{"compound": "monoclinic HfO2", "space_group": "P21/c, #14", "system": "Mo(Hf), net spin 1 μB at charge +1 and 2 μB at charge 0", "method": "HISS", "remark": "such values missed their lab check", "vertical emission energy if radiative (electron capture at charge +1) [eV]": 2.56, "vertical photoionization energy (electron release from charge 0) [eV]": 4.76}
{"compound": "beta-Si3N4", "system": "Ge(N), on the N site with 3 Si neighbours at a mean 1.73 Å, net spin 1 μB at charge 0 and 0 μB at charge -1, in a metastable form at charge -1", "method": "DD-r2SCAN", "remark": "one charge is never the lowest (negative U); such values missed their lab check", "vertical emission energy if radiative (electron capture at charge 0) [eV]": 1.37, "vertical photoionization energy (electron release from charge -1) [eV]": 2.86, "vertical emission energy if radiative (hole capture at charge -1) [eV]": 4.10, "vertical photoionization energy (hole release from charge 0) [eV]": 5.58}
{"compound": "zinc oxide ZnO", "system": "V(Zn), net spin 3 μB at charge +1 and 2 μB at charge 0", "method": "HSE06", "remark": "such energies were too low in their lab check", "vertical emission energy if radiative (electron capture at charge +1) [eV]": 1.57, "vertical photoionization energy (hole release from charge +1) [eV]": 0.98}
{"compound": "α-quartz SiO2", "space_group": "P3221, #154", "system": "C(O), net spin 2 μB at charge 0 and 1 μB at charge -1", "method": "r²SCAN", "remark": "such energies were too low in their lab check", "vertical emission energy if radiative (electron capture at charge 0) [eV]": 1.12, "vertical photoionization energy (electron release from charge -1) [eV]": 3.66, "vertical emission energy if radiative (hole capture at charge -1) [eV]": 2.95, "vertical photoionization energy (hole release from charge 0) [eV]": 5.48}
{"compound": "corundum (Al2O3)", "system": "C(i), net spin 0 μB at charge +4 and 1 μB at charge +3, in a metastable form at charge +4", "method": "DD-r2SCAN", "remark": "the same atoms are lower as another defect; an unsure charge correction; such values missed their lab check", "vertical emission energy if radiative (electron capture at charge +4) [eV]": 4.83, "vertical photoionization energy (electron release from charge +3) [eV]": 9.59, "vertical emission energy if radiative (hole capture at charge +3) [eV]": 0.56, "vertical photoionization energy (hole release from charge +4) [eV]": 5.32}
{"compound": "β-Ga2O3", "space_group": "C2/m, #12", "system": "V(O), on the O site with 3 Ga neighbours at a mean 1.91 Å, net spin 1 μB at charge +1 and 0 μB at charge 0, in a metastable form at charge 0", "method": "DD-r2SCAN", "remark": "one charge is never the lowest (negative U); the host also self-traps holes; such values missed their lab check", "vertical emission energy if radiative (hole capture at charge 0) [eV]": 2.18, "vertical photoionization energy (hole release from charge +1) [eV]": 4.92}
{"compound": "hexagonal La2O3", "space_group": "P-3m1, #164", "system": "V(O), on the O site with 4 La neighbours at a mean 2.39 Å, net spin 0 μB at charge +2 and 1 μB at charge +1, in a metastable form at charge +1", "method": "HISS", "remark": "the host also self-traps holes; such values missed their lab check", "vertical emission energy if radiative (hole capture at charge +1) [eV]": 3.18, "vertical photoionization energy (hole release from charge +2) [eV]": 5.51}
{"compound": "4H-SiC", "space_group": "P63mc, #186", "system": "Pd(Si), on the hexagonal site of Si, net spin 3 μB at charge -1 and 2 μB at charge -2", "method": "r²SCAN", "remark": "such energies were too low in their lab check", "vertical emission energy if radiative (electron capture at charge -1) [eV]": 0.14, "vertical photoionization energy (electron release from charge -2) [eV]": 0.62, "vertical emission energy if radiative (hole capture at charge -2) [eV]": 1.98, "vertical photoionization energy (hole release from charge -1) [eV]": 2.46}
{"compound": "indium gallium zinc oxide InGaZnO4", "space_group": "P2/m, #10", "system": "S(O), with its cations ordered, on the O site with 1 Ga + 3 In neighbours at a mean 2.15 Å, net spin 1 μB at charge +1 and 0 μB at charge 0, in a metastable form at charge +1", "method": "r²SCAN", "remark": "one charge is never the lowest (negative U); one charge would lose its carrier to a band; such energies were too low in their lab check", "vertical emission energy if radiative (electron capture at charge +1) [eV]": 1.49, "vertical photoionization energy (hole release from charge +1) [eV]": 0.30}
{"compound": "Si", "system": "S(Si), net spin 0 μB at charge +2 and 1 μB at charge +1", "method": "HSE06", "remark": "such energies were too low in their lab check", "vertical emission energy if radiative (electron capture at charge +2) [eV]": 0.58, "vertical photoionization energy (electron release from charge +1) [eV]": 0.63, "vertical emission energy if radiative (hole capture at charge +1) [eV]": 0.50, "vertical photoionization energy (hole release from charge +2) [eV]": 0.56}
{"compound": "magnesium oxide MgO", "system": "S(O), net spin 0 μB at charge +2 and 1 μB at charge +1", "method": "r²SCAN", "remark": "the spin is unsure; one charge would lose its carrier to a band; such energies were too low in their lab check", "vertical emission energy if radiative (electron capture at charge +2) [eV]": 2.82, "vertical photoionization energy (hole release from charge +2) [eV]": 2.87}
{"compound": "cubic diamond (C)", "system": "Ni(C), net spin 3 μB at charge -1 and 2 μB at charge -2", "method": "HSE06", "remark": "such energies were too low in their lab check", "vertical emission energy if radiative (electron capture at charge -1) [eV]": 0.43, "vertical photoionization energy (electron release from charge -2) [eV]": 0.82, "vertical emission energy if radiative (hole capture at charge -2) [eV]": 4.48, "vertical photoionization energy (hole release from charge -1) [eV]": 4.87}
{"compound": "sinoite (Si2N2O)", "system": "Sn(Si), net spin 1 μB at charge -1 and 0 μB at charge -2", "method": "DD-r2SCAN", "remark": "one charge is never the lowest (negative U); such values missed their lab check", "vertical emission energy if radiative (electron capture at charge -1) [eV]": 0.61, "vertical photoionization energy (electron release from charge -2) [eV]": 4.86, "vertical emission energy if radiative (hole capture at charge -2) [eV]": 3.18, "vertical photoionization energy (hole release from charge -1) [eV]": 7.44}
{"compound": "monoclinic ZrO2", "space_group": "P21/c, #14", "system": "Ru(Zr), net spin 3 μB at charge +1 and 2 μB at charge 0", "method": "HISS", "remark": "the host also self-traps holes; such values missed their lab check", "vertical emission energy if radiative (hole capture at charge 0) [eV]": 1.24, "vertical photoionization energy (hole release from charge +1) [eV]": 3.08}
{"compound": "Ge", "system": "nearest-neighbor N(Ge)–V(Ge) pair, net spin 1 μB at charge 0 and 0 μB at charge -1", "method": "DD-r2SCAN", "remark": "the spin is unsure; a lower electronic state was found; depends on the cell's size; such values missed their lab check", "vertical emission energy if radiative (electron capture at charge 0) [eV]": 0.43, "vertical photoionization energy (electron release from charge -1) [eV]": 0.63, "vertical emission energy if radiative (hole capture at charge -1) [eV]": 0.07, "vertical photoionization energy (hole release from charge 0) [eV]": 0.27}
{"compound": "gallium nitride GaN", "system": "nearest-neighbor Sc(Ga)–H(i) pair, net spin 1 μB at charge 0 and 0 μB at charge -1", "method": "HISS", "remark": "one charge is never the lowest (negative U); the pair isn't bound at some charges; such values missed their lab check", "vertical emission energy if radiative (electron capture at charge 0) [eV]": 0.92, "vertical photoionization energy (electron release from charge -1) [eV]": 3.11, "vertical emission energy if radiative (hole capture at charge -1) [eV]": 0.94, "vertical photoionization energy (hole release from charge 0) [eV]": 3.14}
{"compound": "zinc-blende Si0.5Ge0.5", "system": "nearest-neighbor Ga(Si)–V(Si) pair, an ordered alloy, net spin 0 μB at charge +1 and 1 μB at charge 0", "method": "DD-r2SCAN", "remark": "the same atoms are lower as another defect; such values missed their lab check", "vertical emission energy if radiative (electron capture at charge +1) [eV]": 0.91, "vertical photoionization energy (hole release from charge +1) [eV]": 0.19}